| formula | space group | case | method | remark | E_f [eV] |
|---|---|---|---|---|---|
| InGa5P6 | R3 | neutral In-on-Ga antisite (site 1 of 3), 24-atom cell, from the pure elements | DFT-HSE06 | doubtful: it includes the strain energy of another functional's geometry | 0.46 |
| PbCdSn2Te4 | P2/m | neutral Pb vacancy, 32-atom cell, from the pure elements | PET-OMAD-S (machine-learned potential) | - | 1.14 |
| Pb2CdSSe2 | I4mm | neutral Pb interstitial, 30-atom cell, from the pure elements | DFT-r2SCAN | - | 3.11 |
| ordered W₀.₅Mo₀.₅Se₁.₅Te₀.₅ | P6̄m2, No. 187 | neutral Se antisite on the W site, 48-atom cell, from the pure elements | DFT-r2SCAN | doubtful: it includes the strain energy of another functional's geometry | 4.83 |
| MoPd6Zn | P4/mmm | neutral Zn vacancy, 32-atom cell, from the pure elements | PET-OMat-S (machine-learned potential) | - | 2.27 |
| Ba₂Pt₃CuGe₄ (barium platinum copper germanide) | P4̄m2, No. 115 | neutral Ge antisite on the Pt site (5-fold site), 30-atom cell, from the pure elements | DFT-HSE06 | doubtful: it includes the strain energy of another functional's geometry | 1.03 |
| Tl₂SeBr₆ | I4/m, No. 87 | neutral vacant Se site, 36-atom cell, from the pure elements | MACE-MPA-0 (machine-learned potential) | - | 1.98 |
| CaVB₄ (calcium vanadium boride) | P6/mmm, No. 191 | neutral vacant B site, 24-atom cell, from the pure elements | DFT-PBEsol | - | 2.95 |